Calculated properties

Crystal & Symmetry & System & Method & Result \\
\hline
V6Bi3Sb & R3m & - & r2SCAN meta-GGA & volume 19 Å³ per atom \\
SnMoS2Se2 & Cm & sheet, 1 layer & r2SCAN meta-GGA & WF 5.6 eV \\
chalcopyrite AgGaS2 & I-42d & (110) surface, 4.0 Å film & AM05 & electron affinity χ 3.3 eV \\
FeCoNi & I4mm & Ga on the Fe site, 1 in 9 & PET-OMat-S (machine-learned potential) & substitution energy -0.6 eV \\
GaSbP6 & R3m & (11-20) surface, 10.9 Å film & DFT (PBEsol) & mean NN distance 2.292 Å; separation of the film's two opposite outermost atomic planes 10.28 Å; shortest interatomic contact 2.190 Å \\
CaPbS$_2$ & R$\bar{3}$m & (11$\bar{2}$0) face, 8.1 Å film & DFT (PBEsol) & electron affinity χ 2.6 eV \\
ordered Hf$_{0.75}$Zr$_{0.25}$O$_2$ & P$\bar{4}$2m & - & MACE-MPA-0 (machine-learned potential) & volume 11 Å³ per atom \\
GeSi$_5$ & P3m1 & (11$\bar{2}$0) face, 5.9 Å film, hydrogen-capped & PW91 & IP 4.9 eV \\